[r²SCAN] GdLiP4O12 (C2/c), temperature: 300 K: lattice thermal conductivity = 2.9 W/(m K), isotopically pure lattice thermal conductivity = 2.9 W/(m K), lattice thermal conductivity in 100 nm grains = 2.2 W/(m K), lattice thermal diffusivity = 1.4 mm²/s, isochoric heat capacity = 2.09 MJ/(m³ K), heat capacity weighted anharmonic linewidth percent of frequency = 1.8
[r²SCAN] Cu2ZnSnSe2S2 (Fmm2): mean phonon frequency (Cu) = 116 cm-1, mean phonon frequency (Zn) = 140 cm-1, mean phonon frequency (Sn) = 139 cm-1, mean phonon frequency (Se) = 158 cm-1, mean phonon frequency (S) = 262 cm-1
[HSE06 + spin-orbit coupling] Tl2WO4 (P-3m1), electrons: Seebeck coefficient at 300 K (doping 1e+18 per cm³) = -650 μV/K, Seebeck coefficient at 300 K (doping 1e+19 per cm³) = -452 μV/K, Seebeck coefficient at 300 K (doping 1e+20 per cm³) = -257 μV/K, Seebeck coefficient at 300 K (doping 1e+21 per cm³) = -76 μV/K
[r2SCAN+rVV10] Ba3OTe2 (Pnma), temperature: 300 K: frequency below which heat is carried (50%) = 33 cm-1, frequency below which heat is carried (90%) = 97 cm-1